DFT results

Task: estimate the HSE result for the (11-20) surface of RuTlF6 in R-3m (3.8 Å film).
Answer: magnetic moment per atom 0.38 Bohr magnetons per atom

Task: estimate the v2-sregTM result for the (101) face of BaPbCl₄ in P4/mmm (8.2 Å slab).
Answer: electron affinity 3.42 eV

Q: What does GGA-PBEsol give for the (10-11) face of Pd₂AuBi₄ in R-3m (7.8 Å slab)?
A: The vacuum work function is 4.16 eV.

Q: What does DFT-LDA give for substitutional iodine on the selenium site in 2H-NbSe₂ in P6₃/mmc (1-in-16 replacement) (remark: doubtful: it includes the strain energy of another functional's geometry)?
A: The substitution energy E_sub is -0.29 eV.

Q: What does DFT-LDA give for the (100) face of ZrSnO₄ in I-4m2 (4.0 Å slab)?
A: The ionisation energy is 7.92 eV.

Q: What does PET-OMat-S (machine-learned potential) give for the (11-20) face of ordered Zr₀.₅Ti₁.₅CS in P3m1 (4.8 Å slab)?
A: The γ_surf is 2.07 J/m^2.

Task: estimate the r²SCAN result for substitutional yttrium on the lanthanum site in LaNi₂In in P6₃/mmc (1-in-8 replacement).
Answer: a 4.435 angstrom, unit cell dimension c 9.287 angstrom, mean distance between the dopant and its 2 nearest neighbours 2.754 angstrom and per-atom volume change ΔV/V_0 -1.571 %

Task: estimate the r²SCAN+SOC result for Ge substituting for Al in NbAuAl in P-6m2 (1 in 12).
Answer: electronic DOS in a window of about ±0.4 eV centered on the Fermi energy 0.596 states/eV per atom

Q: What does HSE give for the (100) face of ZrTaCoSi₂ in I-4m2 (3.8 Å slab)?
A: The electronic DOS in a window of about ±0.2 eV centered on the Fermi energy is 0.348 states/eV per atom, the spin polarisation of the electronic states near the Fermi level is 10.47 % and the maximum local spin moment is 1.703 μB.

Q: What does HSE give for the (0001) surface of Co2AuSn4 in R-3m (9.0 Å film)?
A: The vacuum work function is 4.21 eV.

Q: What does PBEsol+DMFT give for the (110) face of beta-Co₂As₂O₇ (14.9 Å slab)?
A: The calculated band gap is 3.22 eV.

Q: What does GAM give for Cs₂ZnSnTe₃Se in Cm?
A: The harmonic mean of the directional hole effective masses is 0.603 m_e and the mixing energy relative to Cs₂ZnSnTe₄ and Cs₂ZnSnSe₄ in the I-42m structure is 7.332 meV per atom.